Calculated properties

[PBEsol on HSE06 geometries] InGaZnO4 [P2/m], Li on Zn's site next to Si on Ga's site, Ga and Zn ordered in rows, charge +1, spin 1/2, about C1 symmetry, nucleus: Si with 4 O at 1.64 to 1.68 Å, part of the defect, 5.08 Å from the atom with the most spin: net spin on the atom (in its Voronoi cell) = 0.000 electrons
[HSE06-D3(BJ)//r²SCAN+rVV10] hydroxylated m-ZrO2(-111) with 4.5 bridging OH/nm², dicarbonyl(cyclopentadienyl)(ethyl)ruthenium adsorbed, 1.33 nm² surface unit cell (remark: not checked against measurements): molecular adsorption energy (negative if bound) = -1.05 eV